Calculated properties

Q: What does HISS give for monoclinic Sr<sub>2</sub>ZnNBi(0 1 0) surface [P2<sub>1</sub>/m] (4.2 Å film)?
A: The calculated band gap E<sub>g</sub> is 0.97 eV.

Q: What does r2SCAN+rVV10 give for MgSn4Se5 [C2/m] (remark: doubtful: it includes the strain energy of another functional's geometry)?
A: The ΔE<sub>f</sub> is -0.62 eV atom⁻¹.